First-principles data

Formula	Case	Functional	Remark	Mo 3d5/2 core-level binding energy (CLBE, Fermi-level reference, aligned to one measured peak) [eV]	Mo 3d5/2 CLS relative to the substrate component [eV]
Mo(110)-(2×1) with 0.5 ML of O in threefold hollow sites	surface Mo atom (bonded to O and 10 Mo, and to O of the adsorbate; 1.0 Å below the adsorbate-free surface's top heavy atom) beside reacted Hf(OtBu)4 (split into C12H27HfO3 (on O) and C4H9O (on Mo)), adsorption density 0.55 nm⁻²	RPBE ΔSCF on r²SCAN+rVV10 geometries	its lab check passed, but had no case like this; other products may be lower	228.22	0.32